HISS run on MgCdTe2 [Pmn21] finished: calculated band gap = 2.66 eV